At the PW91 level, MnCoNi2B2 (space group Fmm2) shows a density of states N(E) averaged over approximately EF ± 0.2 eV of 0.825 states/eV per atom, a DOS spin polarization near EF of -0.35 % and a maximum spin magnetic moment on a single atom of 2.004 Bohr magnetons.

At the PBE+SOC level, a (001) film of HfSi2 (about 9 Å thick, with Ta for the outermost Hf) shows a density of states N(E) averaged over approximately EF ± 0.2 eV of 0.343 states/eV per atom.

According to DFT-PBEsol, the (111) surface of L12-ordered Au3Ag (7.0 Å film) has a density of states N(E) averaged over approximately EF ± 0.2 eV of 0.465 states/eV per atom.

According to PBE+D3, SnCuO2 (space group P4mm) has a density of states N(E) averaged over approximately EF ± 0.2 eV of 0.382 states/eV per atom and a Fermi-surface average of vF of 3.648 10⁵ m/s.

According to DFT-r2SCAN, the (010) surface of TiMo3N2 (space group Imm2) (4.2 Å film) has a density of states N(E) averaged over approximately EF ± 0.2 eV of 0.639 states/eV per atom.

According to DFT (LDA), the (010) surface of costibite CoSbS (space group Pmn21) (9.6 Å film) (remark: doubtful) has a density of states N(E) averaged over approximately EF ± 0.2 eV of 0.331 states/eV per atom.

At the DFT-PBEsol level, the (110) surface of face-centered cubic Ru (9.4 Å film) shows a density of states N(E) averaged over approximately EF ± 0.2 eV of 1.396 states/eV per atom.

According to DFT-PBEsol, Si3C (space group R3m) has a density of states N(E) averaged over approximately EF ± 0.2 eV of 0.230 states/eV per atom and a Fermi-surface average of vF of 8.294 10⁵ m/s.